PBEsol predicts that a (11-20)-oriented surface of rhombohedral FeCoPtNi (R3m) (7.8 Å thick film) has a mean distance to the nearest neighbour of 2.401 Å, a distance between the film's outermost nuclei of 6.736 Å and a shortest distance between two atoms of 2.285 Å.
r2SCAN gives a (11-20)-oriented surface of rhombohedral In<sub>3</sub>GaP<sub>2</sub>Sb<sub>2</sub> (R3m) (6.5 Å thick film) a mean distance to the nearest neighbour of 2.571 Å, a distance between the film's outermost nuclei of 5.288 Å and a shortest distance between two atoms of 2.311 Å.
r2SCAN gives a (110)-oriented surface of tetragonal HfZr<sub>5</sub>Ru<sub>4</sub> (P4/mmm) (9.1 Å thick film) a mean distance to the nearest neighbour of 2.739 Å, a distance between the film's outermost nuclei of 6.987 Å and a shortest distance between two atoms of 2.651 Å.
HSE06+D3 predicts that a two-dimensional structure of monoclinic MgPb<sub>2</sub>I<sub>6</sub> (C2/m) (thickness of 2 layers) has a mean distance to the nearest neighbour of 3.058 Å, a height between the outermost atoms of 11.11 Å and a mean spacing of the layers of 7.237 Å.
HSE06+D3 predicts that a two-dimensional structure of monoclinic InSe<sub>2</sub> (C2/m) (1-layer-thick film) has a mean distance to the nearest neighbour of 2.542 Å, a height between the outermost atoms of 8.037 Å, a lattice constant a of 3.903 Å and a lattice constant b of 7.281 Å.
r2SCAN gives the (11-20) surface of ScNbN2 (P63/mmc) (6.1 Å film) a mean distance to the nearest neighbour of 2.070 Å, a distance between the film's outermost nuclei of 4.571 Å and a shortest distance between two atoms of 1.952 Å.
HSE06 gives the (110) surface of Al2SbBi (I-42d) (4.4 Å film) a mean distance to the nearest neighbour of 2.648 Å, a distance between the film's outermost nuclei of 2.981 Å and a shortest distance between two atoms of 2.614 Å.
r²SCAN+D3(BJ) gives a sheet of W2Mo3S5Se5 (Cm) (2 layers) a mean distance to the nearest neighbour of 2.440 Å, a height between the outermost atoms of 9.951 Å and a mean spacing of the layers of 6.400 Å.